{"compound": "ZrIrSn", "space_group": "P-62c, hexagonal", "system": "r2SCAN lattice parameters and atomic positions", "method": "r2SCAN with spin–orbit coupling + Boltzmann transport with a constant mean free path", "remark": "not checked against measurements", "Δρ_⊥/ρ_0 (orbital, averaged over three axes, Bλ = 100 T·nm) [%]": 1.7, "Δρ_⊥/ρ_0 (orbital, averaged over three axes, Bλ = 1000 T·nm) [%]": 73, "three-axis-averaged longitudinal orbital magnetoresistance at Bλ = 100 T·nm [%]": 0.57, "three-axis-averaged longitudinal orbital magnetoresistance at Bλ = 1000 T·nm [%]": 16}
{"compound": "Ca2InN", "space_group": "Cmcm, orthorhombic", "system": "structure optimized with r2SCAN, axes chosen so that b > c > a", "method": "r2SCAN + Boltzmann transport with a constant mean free path", "remark": "not checked against measurements", "Δρ_⊥/ρ_0 (orbital, averaged over three axes, Bλ = 100 T·nm) [%]": 1.6, "Δρ_⊥/ρ_0 (orbital, averaged over three axes, Bλ = 1000 T·nm) [%]": 63, "three-axis-averaged longitudinal orbital magnetoresistance at Bλ = 100 T·nm [%]": 0.40, "three-axis-averaged longitudinal orbital magnetoresistance at Bλ = 1000 T·nm [%]": 14}
{"compound": "LiSrGe2", "space_group": "Pnma, orthorhombic", "system": "crystal structure from r2SCAN, cell edges b, a, c in order of increasing length", "method": "r2SCAN with spin–orbit coupling + Boltzmann transport with a constant mean free path", "remark": "not checked against measurements", "Δρ_⊥/ρ_0 (orbital, averaged over three axes, Bλ = 100 T·nm) [%]": 2.3, "Δρ_⊥/ρ_0 (orbital, averaged over three axes, Bλ = 1000 T·nm) [%]": 60, "three-axis-averaged longitudinal orbital magnetoresistance at Bλ = 100 T·nm [%]": 0.38, "three-axis-averaged longitudinal orbital magnetoresistance at Bλ = 1000 T·nm [%]": 7.2}
{"compound": "molybdenum antimonide", "space_group": "Im-3m, cubic", "system": "r2SCAN lattice parameters and atomic positions", "method": "r2SCAN with spin–orbit coupling + Boltzmann transport with a constant mean free path", "remark": "not checked against measurements", "Δρ_⊥/ρ_0 (orbital, averaged over three axes, Bλ = 100 T·nm) [%]": 2.4, "Δρ_⊥/ρ_0 (orbital, averaged over three axes, Bλ = 1000 T·nm) [%]": 59, "three-axis-averaged longitudinal orbital magnetoresistance at Bλ = 100 T·nm [%]": 1.3, "three-axis-averaged longitudinal orbital magnetoresistance at Bλ = 1000 T·nm [%]": 22}
{"compound": "PdTeI", "space_group": "P42/mmc", "system": "r2SCAN structure", "method": "PBEsol + Boltzmann transport with a constant mean free path", "remark": "not checked against measurements; without dispersion, so weakly bound layers or chains may lie too far apart", "Δρ_⊥/ρ_0 (orbital, averaged over three axes, Bλ = 100 T·nm) [%]": 1.1, "Δρ_⊥/ρ_0 (orbital, averaged over three axes, Bλ = 1000 T·nm) [%]": 47, "three-axis-averaged longitudinal orbital magnetoresistance at Bλ = 100 T·nm [%]": 0.57, "three-axis-averaged longitudinal orbital magnetoresistance at Bλ = 1000 T·nm [%]": 13}
{"compound": "YCo2Si2", "space_group": "I4/mmm, tetragonal", "system": "r2SCAN lattice parameters and atomic positions", "method": "r2SCAN + Boltzmann transport with a constant mean free path", "remark": "not checked against measurements", "Δρ_⊥/ρ_0 (orbital, averaged over three axes, Bλ = 100 T·nm) [%]": 0.56, "Δρ_⊥/ρ_0 (orbital, averaged over three axes, Bλ = 1000 T·nm) [%]": 18, "three-axis-averaged longitudinal orbital magnetoresistance at Bλ = 100 T·nm [%]": 0.20, "three-axis-averaged longitudinal orbital magnetoresistance at Bλ = 1000 T·nm [%]": 9.8}
{"compound": "Y3Ni7B2", "space_group": "P63/mmc, hexagonal", "system": "r2SCAN lattice parameters and atomic positions", "method": "LAK + Boltzmann transport with a constant mean free path", "remark": "not checked against measurements", "Δρ_⊥/ρ_0 (orbital, averaged over three axes, Bλ = 100 T·nm) [%]": 3.4, "Δρ_⊥/ρ_0 (orbital, averaged over three axes, Bλ = 1000 T·nm) [%]": 57, "three-axis-averaged longitudinal orbital magnetoresistance at Bλ = 100 T·nm [%]": 1.6, "three-axis-averaged longitudinal orbital magnetoresistance at Bλ = 1000 T·nm [%]": 22}
{"compound": "Au2Bi", "space_group": "Fd-3m", "system": "r2SCAN structure", "method": "PBEsol + Boltzmann transport with a constant mean free path", "remark": "not checked against measurements", "Δρ_⊥/ρ_0 (orbital, averaged over three axes, Bλ = 100 T·nm) [%]": 2.2, "Δρ_⊥/ρ_0 (orbital, averaged over three axes, Bλ = 1000 T·nm) [%]": 64, "three-axis-averaged longitudinal orbital magnetoresistance at Bλ = 100 T·nm [%]": 0.90, "three-axis-averaged longitudinal orbital magnetoresistance at Bλ = 1000 T·nm [%]": 7.2}
{"compound": "Cu3Sn", "space_group": "P63/mmc, hexagonal", "system": "r2SCAN lattice parameters and atomic positions", "method": "r2SCAN + Boltzmann transport with a constant mean free path", "remark": "not checked against measurements", "Δρ_⊥/ρ_0 (orbital, averaged over three axes, Bλ = 100 T·nm) [%]": 3.0, "Δρ_⊥/ρ_0 (orbital, averaged over three axes, Bλ = 1000 T·nm) [%]": 55, "three-axis-averaged longitudinal orbital magnetoresistance at Bλ = 100 T·nm [%]": 1.5, "three-axis-averaged longitudinal orbital magnetoresistance at Bλ = 1000 T·nm [%]": 27}
{"compound": "La3Ga", "space_group": "Pm-3m", "system": "r2SCAN structure", "method": "r2SCAN with spin–orbit coupling + Boltzmann transport with a constant mean free path", "remark": "not checked against measurements; the lattice has imaginary phonons at 295 K in one or more functionals", "Δρ_⊥/ρ_0 (orbital, averaged over three axes, Bλ = 100 T·nm) [%]": 1.5, "Δρ_⊥/ρ_0 (orbital, averaged over three axes, Bλ = 1000 T·nm) [%]": 38, "three-axis-averaged longitudinal orbital magnetoresistance at Bλ = 100 T·nm [%]": 1.2, "three-axis-averaged longitudinal orbital magnetoresistance at Bλ = 1000 T·nm [%]": 26}
{"compound": "rock-salt yttrium phosphide", "system": "r2SCAN lattice parameters and atomic positions", "method": "HSE06 + Boltzmann transport with a constant mean free path", "remark": "not checked against measurements; its Fermi surface is small, so slight doping could change this greatly", "Δρ_⊥/ρ_0 (orbital, averaged over three axes, Bλ = 100 T·nm) [%]": 3.8, "Δρ_⊥/ρ_0 (orbital, averaged over three axes, Bλ = 1000 T·nm) [%]": 180, "three-axis-averaged longitudinal orbital magnetoresistance at Bλ = 100 T·nm [%]": 0.33, "three-axis-averaged longitudinal orbital magnetoresistance at Bλ = 1000 T·nm [%]": 2.1}
{"compound": "Bi9I2", "space_group": "P21/m, monoclinic", "system": "crystal structure from r2SCAN, cell edges b, a, c in order of increasing length", "method": "PBEsol + Boltzmann transport with a constant mean free path", "remark": "not checked against measurements; without dispersion, so weakly bound layers or chains may lie too far apart", "Δρ_⊥/ρ_0 (orbital, averaged over three axes, Bλ = 100 T·nm) [%]": 4.7, "Δρ_⊥/ρ_0 (orbital, averaged over three axes, Bλ = 1000 T·nm) [%]": 110, "three-axis-averaged longitudinal orbital magnetoresistance at Bλ = 100 T·nm [%]": 2.6, "three-axis-averaged longitudinal orbital magnetoresistance at Bλ = 1000 T·nm [%]": 42}
{"compound": "monoclinic molybdenum ditelluride", "system": "crystal structure from r2SCAN, cell edges b, a, c in order of increasing length", "method": "LAK + Boltzmann transport with a constant mean free path", "remark": "not checked against measurements; without dispersion, so weakly bound layers or chains may lie too far apart; its Fermi surface is small, so slight doping could change this greatly", "Δρ_⊥/ρ_0 (orbital, averaged over three axes, Bλ = 100 T·nm) [%]": 5.2, "Δρ_⊥/ρ_0 (orbital, averaged over three axes, Bλ = 1000 T·nm) [%]": 150, "three-axis-averaged longitudinal orbital magnetoresistance at Bλ = 100 T·nm [%]": 0.96, "three-axis-averaged longitudinal orbital magnetoresistance at Bλ = 1000 T·nm [%]": 11}
{"compound": "Li2PdAl", "space_group": "F-43m, cubic", "system": "r2SCAN lattice parameters and atomic positions", "method": "r2SCAN + Boltzmann transport with a constant mean free path", "remark": "not checked against measurements", "Δρ_⊥/ρ_0 (orbital, averaged over three axes, Bλ = 100 T·nm) [%]": 0.44, "Δρ_⊥/ρ_0 (orbital, averaged over three axes, Bλ = 1000 T·nm) [%]": 18, "three-axis-averaged longitudinal orbital magnetoresistance at Bλ = 100 T·nm [%]": 0.18, "three-axis-averaged longitudinal orbital magnetoresistance at Bλ = 1000 T·nm [%]": 6.1}
{"compound": "HfBe2", "space_group": "P6/mmm, hexagonal", "system": "r2SCAN lattice parameters and atomic positions", "method": "r2SCAN + Boltzmann transport with a constant mean free path", "remark": "not checked against measurements; the lattice has imaginary phonons at 295 K in one or more functionals", "Δρ_⊥/ρ_0 (orbital, averaged over three axes, Bλ = 100 T·nm) [%]": 0.26, "Δρ_⊥/ρ_0 (orbital, averaged over three axes, Bλ = 1000 T·nm) [%]": 11, "three-axis-averaged longitudinal orbital magnetoresistance at Bλ = 100 T·nm [%]": 0.11, "three-axis-averaged longitudinal orbital magnetoresistance at Bλ = 1000 T·nm [%]": 3.8}
{"compound": "PdBe5", "space_group": "F-43m, cubic", "system": "r2SCAN lattice parameters and atomic positions", "method": "LAK + Boltzmann transport with a constant mean free path", "remark": "not checked against measurements", "Δρ_⊥/ρ_0 (orbital, averaged over three axes, Bλ = 100 T·nm) [%]": 1.0, "Δρ_⊥/ρ_0 (orbital, averaged over three axes, Bλ = 1000 T·nm) [%]": 63, "three-axis-averaged longitudinal orbital magnetoresistance at Bλ = 100 T·nm [%]": 0.34, "three-axis-averaged longitudinal orbital magnetoresistance at Bλ = 1000 T·nm [%]": 6.2}
{"compound": "RhPb", "space_group": "P6/mmm, hexagonal", "system": "r2SCAN lattice parameters and atomic positions", "method": "LAK + Boltzmann transport with a constant mean free path", "remark": "not checked against measurements", "Δρ_⊥/ρ_0 (orbital, averaged over three axes, Bλ = 100 T·nm) [%]": 0.70, "Δρ_⊥/ρ_0 (orbital, averaged over three axes, Bλ = 1000 T·nm) [%]": 23, "three-axis-averaged longitudinal orbital magnetoresistance at Bλ = 100 T·nm [%]": 0.33, "three-axis-averaged longitudinal orbital magnetoresistance at Bλ = 1000 T·nm [%]": 11}
{"compound": "NbPtGe", "space_group": "Pnma, orthorhombic", "system": "crystal structure from r2SCAN, cell edges b, a, c in order of increasing length", "method": "HSE06 + Boltzmann transport with a constant mean free path", "remark": "not checked against measurements", "Δρ_⊥/ρ_0 (orbital, averaged over three axes, Bλ = 100 T·nm) [%]": 2.7, "Δρ_⊥/ρ_0 (orbital, averaged over three axes, Bλ = 1000 T·nm) [%]": 77, "three-axis-averaged longitudinal orbital magnetoresistance at Bλ = 100 T·nm [%]": 2.0, "three-axis-averaged longitudinal orbital magnetoresistance at Bλ = 1000 T·nm [%]": 40}
{"compound": "α-La3Al11", "system": "r²SCAN geometry, a < b < c setting", "method": "PBEsol + Boltzmann transport with a constant mean free path", "remark": "not checked against measurements", "Δρ_⊥/ρ_0 (orbital, averaged over three axes, Bλ = 100 T·nm) [%]": 7.0, "Δρ_⊥/ρ_0 (orbital, averaged over three axes, Bλ = 1000 T·nm) [%]": 110, "three-axis-averaged longitudinal orbital magnetoresistance at Bλ = 100 T·nm [%]": 3.8, "three-axis-averaged longitudinal orbital magnetoresistance at Bλ = 1000 T·nm [%]": 40}
{"compound": "filled skutterudite LaOs4Sb12", "system": "r2SCAN lattice parameters and atomic positions", "method": "r2SCAN + Boltzmann transport with a constant mean free path", "remark": "not checked against measurements", "Δρ_⊥/ρ_0 (orbital, averaged over three axes, Bλ = 100 T·nm) [%]": 2.6, "Δρ_⊥/ρ_0 (orbital, averaged over three axes, Bλ = 1000 T·nm) [%]": 55, "three-axis-averaged longitudinal orbital magnetoresistance at Bλ = 100 T·nm [%]": 1.3, "three-axis-averaged longitudinal orbital magnetoresistance at Bλ = 1000 T·nm [%]": 24}
{"compound": "NaAu2", "space_group": "Fd-3m, cubic", "system": "r2SCAN lattice parameters and atomic positions", "method": "r2SCAN with spin–orbit coupling + Boltzmann transport with a constant mean free path", "remark": "not checked against measurements", "Δρ_⊥/ρ_0 (orbital, averaged over three axes, Bλ = 100 T·nm) [%]": 1.1, "Δρ_⊥/ρ_0 (orbital, averaged over three axes, Bλ = 1000 T·nm) [%]": 44, "three-axis-averaged longitudinal orbital magnetoresistance at Bλ = 100 T·nm [%]": 0.53, "three-axis-averaged longitudinal orbital magnetoresistance at Bλ = 1000 T·nm [%]": 27}
{"compound": "CaPdIn", "space_group": "Pnma", "system": "r2SCAN structure, axes b < a < c", "method": "PBEsol + Boltzmann transport with a constant mean free path", "remark": "not checked against measurements", "Δρ_⊥/ρ_0 (orbital, averaged over three axes, Bλ = 100 T·nm) [%]": 3.5, "Δρ_⊥/ρ_0 (orbital, averaged over three axes, Bλ = 1000 T·nm) [%]": 67, "three-axis-averaged longitudinal orbital magnetoresistance at Bλ = 100 T·nm [%]": 1.8, "three-axis-averaged longitudinal orbital magnetoresistance at Bλ = 1000 T·nm [%]": 26}
{"compound": "Y2Pd2In", "space_group": "P4/mbm", "system": "r2SCAN structure", "method": "r2SCAN + Boltzmann transport with a constant mean free path", "remark": "not checked against measurements", "Δρ_⊥/ρ_0 (orbital, averaged over three axes, Bλ = 100 T·nm) [%]": 3.7, "Δρ_⊥/ρ_0 (orbital, averaged over three axes, Bλ = 1000 T·nm) [%]": 79, "three-axis-averaged longitudinal orbital magnetoresistance at Bλ = 100 T·nm [%]": 0.95, "three-axis-averaged longitudinal orbital magnetoresistance at Bλ = 1000 T·nm [%]": 12}
{"compound": "Pd2PbBi", "space_group": "Cm, monoclinic", "system": "structure optimized with r2SCAN, axes chosen so that b > a > c", "method": "LAK + Boltzmann transport with a constant mean free path", "remark": "not checked against measurements", "Δρ_⊥/ρ_0 (orbital, averaged over three axes, Bλ = 100 T·nm) [%]": 2.7, "Δρ_⊥/ρ_0 (orbital, averaged over three axes, Bλ = 1000 T·nm) [%]": 54, "three-axis-averaged longitudinal orbital magnetoresistance at Bλ = 100 T·nm [%]": 1.3, "three-axis-averaged longitudinal orbital magnetoresistance at Bλ = 1000 T·nm [%]": 25}